Computed values

GaAl2Sb3 (P3m1), +2.4% biaxial strain in the (10-10) plane by PET-OMAD-S+D3(BJ) (machine-learned potential) → lowest optical phonon at the zone centre (negative if imaginary) 43.47 cm⁻¹
InAlPAs (R3m, No. 160), applied [11̄00]–[0001] shear of +2.25% by DFT-PBE → calculated band gap 0.62 eV